Simulation summary

Compound, Symmetry, System, measured, Method, Result
Hf4PdAg, P4/mmm, -, -, r2SCAN+rVV10, density ρ 13.09 g/cm³; decomposition energy ΔE_d (compound minus competing phases) 2 meV/atom; cohesive energy of the solid 6.04 eV/atom; DOS(E_F) 0.58 per eV per atom
Pd8Fe, #139, -, -, r2SCAN, density ρ 11.40 g/cm³; decomposition energy ΔE_d (compound minus competing phases) -7 meV/atom; cohesive energy of the solid 4.27 eV/atom; DOS(E_F) 0.76 per eV per atom
Sc2Mg2Ag, I4/mmm, -, -, r2SCAN, density ρ 3.73 g/cm³; decomposition energy ΔE_d (compound minus competing phases) 17 meV/atom; cohesive energy of the solid 2.99 eV/atom; DOS(E_F) 0.68 per eV per atom
Co2GeO4, Fd-3m, -, -, r2SCAN, density ρ 5.88 g/cm³; cohesive energy of the solid 4.96 eV/atom
SrNi3, R-3m, -, -, r2SCAN, density ρ 7.11 g/cm³; decomposition energy ΔE_d (compound minus competing phases) 76 meV/atom; cohesive energy of the solid 3.88 eV/atom; DOS(E_F) 0.74 per eV per atom
Zr2Sc3Si3, #193, -, -, r2SCAN, density ρ 4.24 g/cm³; decomposition energy ΔE_d (compound minus competing phases) 50 meV/atom; cohesive energy of the solid 5.48 eV/atom; DOS(E_F) 0.84 per eV per atom
PtCa4O6, #167, -, -, r2SCAN, density ρ 5.34 g/cm³; decomposition energy ΔE_d (compound minus competing phases) 5 meV/atom; cohesive energy of the solid 5.40 eV/atom
Ba5Ti2W2O15, P-3m1, -, -, r2SCAN, density ρ 7.09 g/cm³; decomposition energy ΔE_d (compound minus competing phases) 2 meV/atom; cohesive energy of the solid 6.37 eV/atom
HgCu2GeTe2Se2, #5, -, -, r2SCAN+rVV10, density ρ 6.64 g/cm³; decomposition energy ΔE_d (compound minus competing phases) 20 meV/atom; cohesive energy of the solid 3.13 eV/atom; DOS(E_F) 0.01 per eV per atom
Sn4CsS8, #166, -, -, r2SCAN+rVV10, density ρ 3.51 g/cm³; decomposition energy ΔE_d (compound minus competing phases) 20 meV/atom; cohesive energy of the solid 3.67 eV/atom; DOS(E_F) 0.24 per eV per atom
Zr8PbGe7O32, #82, spin-restricted, -, HSE06, density ρ 6.38 g/cm³
CuRhLa, #74, -, -, revTPSS, density ρ 9.51 g/cm³; DOS(E_F) 0.46 per eV per atom
CuPdSr2, #11, -, -, r2SCAN+rVV10, density ρ 5.27 g/cm³; decomposition energy ΔE_d (compound minus competing phases) 10 meV/atom; cohesive energy of the solid 3.44 eV/atom; DOS(E_F) 0.44 per eV per atom
half-Heusler MgPtSb, F-43m, -, -, r2SCAN+rVV10, density ρ 9.19 g/cm³; decomposition energy ΔE_d (compound minus competing phases) -92 meV/atom; cohesive energy of the solid 4.34 eV/atom; DOS(E_F) 0.40 per eV per atom
Cd11TiC12N24, #12, -, -, B3LYP, density ρ 4.48 g/cm³; decomposition energy ΔE_d (compound minus competing phases) 115 meV/atom
LuCoSn, Pnma, -, -, r2SCAN+rVV10, density ρ 10.00 g/cm³; decomposition energy ΔE_d (compound minus competing phases) 6 meV/atom; cohesive energy of the solid 4.82 eV/atom; DOS(E_F) 0.61 per eV per atom
Zr4C3, #12, -, -, PBEsol, density ρ 6.57 g/cm³; decomposition energy ΔE_d (compound minus competing phases) 96 meV/atom; DOS(E_F) 0.32 per eV per atom
SmMoO4Cl, C2/m, -, -, HSE06, density ρ 4.52 g/cm³
Rh3SrP2, #12, -, -, PBEsol, density ρ 8.05 g/cm³; decomposition energy ΔE_d (compound minus competing phases) 49 meV/atom; DOS(E_F) 0.40 per eV per atom
Ga2FeMn, #123, -, -, r2SCAN, density ρ 7.74 g/cm³; decomposition energy ΔE_d (compound minus competing phases) -2 meV/atom; cohesive energy of the solid 3.58 eV/atom; DOS(E_F) 0.44 per eV per atom
NbBi8Sb7O32, #2, -, -, r2SCAN, density ρ 8.16 g/cm³; decomposition energy ΔE_d (compound minus competing phases) 3 meV/atom; cohesive energy of the solid 4.36 eV/atom
beta-GaS, #194, -, density 3.86 g/cm³ (298 K), r2SCAN+rVV10, density ρ 3.93 g/cm³; decomposition energy ΔE_d (compound minus competing phases) -91 meV/atom; cohesive energy of the solid 3.83 eV/atom
SnCuCo2Ge, #187, -, -, r2SCAN+rVV10, density ρ 8.69 g/cm³; decomposition energy ΔE_d (compound minus competing phases) 167 meV/atom; cohesive energy of the solid 4.22 eV/atom; DOS(E_F) 0.33 per eV per atom
AgYTe2, #156, -, "density 6.6 g/cm³ (trigonal, CuScS2 type, X-ray)", r2SCAN+rVV10, density ρ 5.99 g/cm³; cohesive energy of the solid 4.18 eV/atom
AlB2-type HfB2, P6/mmm, no spin, "HfB2 (P6/mmm): density 11.01 g/cm³, cohesive energy 494 kcal/mol (derived from the formation enthalpy)", r2SCAN+rVV10, density ρ 11.27 g/cm³; cohesive energy of the solid 7.53 eV/atom; DOS(E_F) 0.088 per eV per atom
L21 AlTiFe2, -, -, -, r2SCAN, density ρ 6.26 g/cm³; decomposition energy ΔE_d (compound minus competing phases) 40 meV/atom; DOS(E_F) 0.57 per eV per atom
ZnPrAsO, #129, -, -, r2SCAN+rVV10, density ρ 6.69 g/cm³; decomposition energy ΔE_d (compound minus competing phases) -109 meV/atom
Ta8FeLi7O24, #1, -, -, r2SCAN, density ρ 7.71 g/cm³; decomposition energy ΔE_d (compound minus competing phases) 136 meV/atom; cohesive energy of the solid 6.44 eV/atom
Lu3S4, #139, -, -, r2SCAN, density ρ 7.10 g/cm³; decomposition energy ΔE_d (compound minus competing phases) 40 meV/atom; cohesive energy of the solid 5.79 eV/atom; DOS(E_F) 0.21 per eV per atom
V2CePbO8, #82, -, -, r2SCAN+U, density ρ 6.17 g/cm³; decomposition energy ΔE_d (compound minus competing phases) 9 meV/atom
Co2SbTe, #187, -, -, r2SCAN+rVV10, density ρ 8.48 g/cm³; decomposition energy ΔE_d (compound minus competing phases) 116 meV/atom; cohesive energy of the solid 3.86 eV/atom; DOS(E_F) 0.52 per eV per atom
CaB4, #127, -, -, LDA, density ρ 2.77 g/cm³; decomposition energy ΔE_d (compound minus competing phases) -33 meV/atom; DOS(E_F) 0.14 per eV per atom